Computed values

## Ru(0001) with 1 ML of H in fcc sites, surface Ru atom (bonded to 3 H and 9 Ru, and to C of the adsorbate; 0.7 Å above the adsorbate-free surface's top heavy atom) beside intact adsorbed 1,3-dimethylimidazol-2-ylidene, coverage 0.99 per nm²
PBEsol ΔSCF on r2SCAN+rVV10 geometries results
remark: its lab check passed, but had no case like this; at best metastable, as a reacted form is lower
Fermi-referenced Ru 3d5/2 XPS binding energy calibrated to a single measured peak: 279.91 eV
XPS chemical shift of Ru 3d5/2 from the substrate component: -0.08 eV